CrNb (110) surface (Pm-3m), 6.5 Å slab
functional: HSE06 hybrid DFT
remark: doubtful: it includes the strain energy of another functional's geometry
specific surface energy: 1.36 J m-2

In3AsSSe2 (Pmn21), (100) surface, 4.1 Å film
functional: r2SCAN+D3(BJ)-ATM
remark: doubtful: it includes the strain energy of another functional's geometry
specific surface energy: 0.43 J m-2